Calculated properties

- amorphous ternary oxide containing gallium and zinc in a mole ratio of 1 to 5, Zn atom (neighbours O at 1.87, 1.91, 2.07, 2.15 and 2.46 Å; nearest metal Ga at 2.72 Å; 2.26 Å from the defect) at interstitial H (charge +1; as a hydroxyl; nearest metals Zn at 2.3 Å, Zn at 2.3 Å, Zn at 2.5 Å, Zn at 2.6 Å and Zn at 2.6 Å): r2SCAN ΔSCF (remark: not checked against measurements; a learned potential made the glass; without the cell's charged background, about 0.2 eV higher per unit of positive charge) core-level Zn 2p binding-energy shift (relative to its element's mean in the defect-free film) 0.10 eV